DFT results

Cr on Mo's site beside an adatom of H in free-standing monolayer 2H-MoSe2 | dielectric-dependent range-separated hybrid r2SCAN | lowest-energy charge state for a mid-gap Fermi level: 0.00 e | most positive thermodynamically stable charge: 1 e | minimum stable charge state: -1 e
In on Se's site in free-standing monolayer 1T-PtSe2 | rev-vdW-DF2 | lowest-energy charge state for a mid-gap Fermi level: 0.00 e
interstitial Mo inside the layer in free-standing monolayer 2H-WS2 | rev-vdW-DF2 | lowest-energy charge state for a mid-gap Fermi level: 0.00 e
Pb_Sn point defect in suspended monolayer 1T-SnSe₂ | r2SCAN+rVV10 | lowest-energy charge state for a mid-gap Fermi level: 0.00 e
an adatom of Au on free-standing monolayer WSe2 (2H) under 2% biaxial tension | HSE (remark: a charge is only barely stable) | lowest-energy charge state for a mid-gap Fermi level: 0.00 e | most positive thermodynamically stable charge: 1 e | minimum stable charge state: -1 e
an adatom of Zn on free-standing monolayer 2H-MoS2 | HSE | lowest-energy charge state for a mid-gap Fermi level: 0.00 e | most positive thermodynamically stable charge: 1 e | minimum stable charge state: 0.00 e
B interstitial inside the layer of free-standing monolayer 1T-HfS₂ | HSE (remark: a further charge may be stable; a charge is only barely stable) | lowest-energy charge state for a mid-gap Fermi level: 1 e | most positive thermodynamically stable charge: 2 e | minimum stable charge state: -1 e
C on N's site beside a vacancy of N in free-standing monolayer h-BN | rev-vdW-DF2 | lowest-energy charge state for a mid-gap Fermi level: 0.00 e
Si on Ga's site in free-standing monolayer GaTe | dielectric-dependent range-separated hybrid r2SCAN | lowest-energy charge state for a mid-gap Fermi level: 1 e | most positive thermodynamically stable charge: 1 e | minimum stable charge state: -1 e
aluminum adatom on free-standing single-layer 1T-SnS₂ | r2SCAN+rVV10 (remark: a further charge may be stable) | lowest-energy charge state for a mid-gap Fermi level: 1 e
vacancy on an inner site of S in free-standing monolayer TiS3 | rev-vdW-DF2 | lowest-energy charge state for a mid-gap Fermi level: 0.00 e